Compound & Symmetry & Case & Method & Remark & ¹⁸³W hyperfine tensor principal value of smallest magnitude [MHz] & Tungsten-183 principal hyperfine parameter (middle by magnitude) [MHz] & A(¹⁸³W) principal value (largest in magnitude) [MHz] \\
\hline
HfZrO4 & Pc & Al on Zr's site next to W on Hf's site, polar orthorhombic phase, Hf and Zr in alternate (001) planes, charge 0, spin 1/2, about C1 symmetry, nucleus: W with 7 O at 1.91 to 2.25 Å, part of the defect and with the most spin & HSE & transition-metal guests' couplings missed their lab check; much of the isotropic part may be the PAW potential's error; the PAW potential made test molecules' isotropic parts too large; the orbital term is left out, and may be large; the isotropic part lacks core polarization; in a test radical the isotropic part was over 25% off the all-electron value & -122 & -170 & -250 \\